{"formula": "InGaAsBi", "sg": "R3m, #160", "case": "(11-20) facet, slab thickness = 6.6 Å", "xc": "GGA-PBE", "remark": "doubtful: it includes the strain energy of another functional's geometry", "E_surf [J/m²]": 0.40}
{"formula": "CaB6", "sg": "Pm-3m, #221", "case": "(110) facet, slab thickness = 11.7 Å", "xc": "GGA-PBEsol", "E_surf [J/m²]": 3.12}
{"formula": "VAlC2", "sg": "R3m, #160", "case": "(11-20) facet, slab thickness = 4.9 Å", "xc": "GGA-PBEsol", "E_surf [J/m²]": 2.25}
{"formula": "TiAl2", "sg": "I41/amd", "case": "(001) surface, 18.1 Å film", "xc": "GGA-PBE", "remark": "doubtful: it includes the strain energy of another functional's geometry", "E_surf [J/m²]": 1.58}
{"formula": "Ni2BaAs2", "sg": "C2/m, #12", "case": "(110) facet, slab thickness = 11.8 Å", "xc": "GGA-PBE", "E_surf [J/m²]": 0.57}
{"formula": "Ni2Fe3", "sg": "R-3m, #166", "case": "(0001) facet, slab thickness = 12.1 Å", "xc": "r²SCAN", "remark": "doubtful: it includes the strain energy of another functional's geometry", "E_surf [J/m²]": 2.35}
{"formula": "rock-salt TiC", "sg": "Fm-3m, #225", "case": "(110) facet, slab thickness = 9.2 Å", "xc": "LDA", "remark": "doubtful: it includes the strain energy of another functional's geometry", "E_surf [J/m²]": 4.08, "observed": "TiC (Fm-3m): mean surface energy 1.19 J/m² (polycrystal)"}
{"formula": "LiAgCl2", "sg": "R-3m, #166", "case": "(10-10) facet, slab thickness = 7.5 Å", "xc": "r²SCAN", "E_surf [J/m²]": 0.34}